## Sn3ZnO4 [Pmm2], neutral Sn vacancy (site 1 of 2), 32-atom cell, from the pure elements
PBEsol+D3 results
remark: doubtful: it includes the strain energy of another functional's geometry
formation energy: 3.0 eV

## hexagonal NbB2, N_i (q = 0) center, 24-atom host supercell, Nb-rich regime
PET-OMAD-S (machine-learned potential) results
formation energy: 4.2 eV

## RbZn4As3 [P4/mmm], neutral As vacancy (8-fold site), 32-atom cell, from the pure elements
MACE-MPA-0 (machine-learned potential) results
formation energy: 1.3 eV

## ordered In0.5Al0.5P0.5Sb0.5 [#160], V_Sb (q = 0) center, relative to the pure elements, supercell of 28 atoms
DFT (LDA) results
remark: doubtful
formation energy: 0.6 eV

## ordered Ti0.5Hf0.5WSi2 [#25], Ti_W (q = 0) center (site 1 of 2), relative to the pure elements, supercell of 32 atoms
revPBE results
remark: doubtful: it includes the strain energy of another functional's geometry
formation energy: -0.8 eV

## In6P3As2Sb [#1], As_i (q = 0) center, relative to the pure elements, supercell of 24 atoms
DFT-PBEsol results
remark: doubtful
formation energy: 2.5 eV

## PdSeO3, V_Se (q = 0) center in a sheet, relative to the pure elements, supercell of 20 atoms
MACE-MPA-0 (machine-learned potential) results
formation energy: 3.3 eV

## thortveitite-type In2Si2O7, V_Si (q = 0) center, relative to the pure elements, supercell of 33 atoms
DFT-PBE results
formation energy: 14.9 eV

## L10 NiPt, H_i (q = 0) center, 32-atom host supercell, Pt-rich regime
DFT-r2SCAN results
remark: doubtful: it includes the strain energy of another functional's geometry
formation energy: 0.3 eV

## ordered BaZr0.5Ti0.5O3 [#225], V_Zr (q = 0) center, relative to the pure elements, supercell of 40 atoms
DFT (LDA) results
formation energy: 16.2 eV

## ordered Mo0.5W0.5S1.5Se0.5 [#156], V_Mo (q = 0) center (next to 6 S), relative to the pure elements, supercell of 36 atoms
MACE-MPA-0+D3(BJ) (machine-learned potential) results
formation energy: 5.4 eV

## NbSiC2 [#160], Nb_Si (q = 0) center, relative to the pure elements, supercell of 28 atoms
DFT-PBE results
formation energy: -0.1 eV

## MgZnSn2O6 [R3], neutral Sn-on-Zn antisite, 40-atom cell, from the pure elements
DFT-PBEsol results
formation energy: 1.8 eV

## HfZr2CN2 [#156], V_N (q = 0) center (next to 6 Zr), relative to the pure elements, supercell of 24 atoms
PET-OMat-S (machine-learned potential) results
formation energy: 3.4 eV

## Ga5Al2Sb7 [Imm2], neutral Al vacancy, 28-atom cell, from the pure elements
optB88-vdW results
remark: doubtful: it includes the strain energy of another functional's geometry
formation energy: 1.9 eV

## LuFeGaO4 [#160], H_i (q = 0) center, relative to the pure elements, supercell of 28 atoms
DFT-PBEsol results
remark: doubtful: it includes the strain energy of another functional's geometry
formation energy: 0.1 eV

## CuO [#131], N_i (q = 0) center, 32-atom host supercell, Cu-rich regime
DFT-PBEsol results
formation energy: 2.7 eV

## β-Li3VO4, Cu_i (q = 0) center, relative to the pure elements, supercell of 32 atoms
DFT-PBEsol results
formation energy: 3.2 eV

## Mg5ZnO6 [C2/m], neutral O vacancy (next to 6 Mg), 36-atom cell, from the pure elements
PBEsol+D3(BJ) results
remark: doubtful: it includes the strain energy of another functional's geometry
formation energy: 7.1 eV

## LiOH [#129], V_Li (q = 0) center, relative to the pure elements, supercell of 48 atoms
r2SCAN+D3(BJ) results
formation energy: 5.5 eV

## ordered Ge0.5Si0.5O2 [#65], V_Si (q = 0) center, relative to the pure elements, supercell of 24 atoms
SevenNet-0 (machine-learned potential) results
formation energy: 14.5 eV

## Sb2SeTe2 [P1], neutral Sb vacancy (site 6 of 6), 30-atom cell, from the pure elements
r2SCAN+rVV10 results
remark: doubtful: it includes the strain energy of another functional's geometry
formation energy: 1.0 eV

## IrPtSi2 [#26], V_Si (q = 0) center (next to 4 Ir, 2 Pt and 2 Si), relative to the pure elements, supercell of 32 atoms
PET-OMat-S (machine-learned potential) results
formation energy: 2.6 eV

## VPtSi [#216], Vac_V (q = 0) center, relative to the pure elements, supercell of 24 atoms
DFT-r2SCAN results
remark: doubtful
formation energy: 0.8 eV